CaAgBr4 (space group P21/c) by r2SCAN+rVV10 → 4d-projected electron count per Ag site in the occupied bands 9.6, VBM-referenced center of mass of the occupied Ag 4d partial DOS -3.33 eV, 4p-projected electron count per Br site in the occupied bands 5.5, VBM-referenced center of mass of the occupied Br 4p partial DOS -2.00 eV
AmCrOS₂ (space group No. 12) by r2SCAN → 2p-projected electron count per O site in the occupied bands 4.8, VBM-referenced center of mass of the occupied O 2p partial DOS -4.34 eV, 3p-projected electron count per S site in the occupied bands 4.6, VBM-referenced center of mass of the occupied S 3p partial DOS -3.30 eV
PtGeBi (space group P213) by r2SCAN → 6s-projected electron count per Bi site in the occupied bands 1.8, band center ε_6s − EF of occupied Bi states -10.92 eV, 6p-projected electron count per Bi site in the occupied bands 3.0, band center ε_6p − EF of occupied Bi states -3.13 eV
IrNiY₂ (space group No. 11) by r2SCAN → 4d-projected electron count per Y site in the occupied bands 2.0, band center ε_4d − EF of occupied Y states -2.34 eV, 3d-projected electron count per Ni site in the occupied bands 8.9, band center ε_3d − EF of occupied Ni states -1.66 eV, 5d-projected electron count per Ir site in the occupied bands 8.2, band center ε_5d − EF of occupied Ir states -2.72 eV
SnInFe₂O₆ (space group No. 1) by r2SCAN+U → 5s-projected electron count per Sn site in the occupied bands 0.7, VBM-referenced center of mass of the occupied Sn 5s partial DOS -8.08 eV, 5p-projected electron count per Sn site in the occupied bands 0.9, VBM-referenced center of mass of the occupied Sn 5p partial DOS -5.61 eV, 2p-projected electron count per O site in the occupied bands 5.1, VBM-referenced center of mass of the occupied O 2p partial DOS -4.17 eV
PtNi₁₂Sb₃ (space group No. 123) by r2SCAN → 5p-projected electron count per Sb site in the occupied bands 3.6, band center ε_5p − EF of occupied Sb states -5.41 eV
Cr₂ScYB₈ (space group No. 10) by r2SCAN → 2p-projected electron count per B site in the occupied bands 2.5, band center ε_2p − EF of occupied B states -4.55 eV
Heusler SnPd₂Er by r2SCAN → 5p-projected electron count per Sn site in the occupied bands 2.9, band center ε_5p − EF of occupied Sn states -3.18 eV